Al2AsP (space group R-3m) by MACE-MPA-0 (machine-learned potential) → energy of formation -0.28 eV per atom
PtPdGeSi (space group P2₁/m) by AM05 → energy of formation -0.58 eV per atom
Lu₆AuIn (space group Pm-3) by revPBE (remark: doubtful: it includes the strain energy of another functional's geometry) → energy of formation -0.21 eV per atom
SrCo₃Ir₄O₁₂ (space group Im-3) by PBE+U → energy of formation -1.38 eV per atom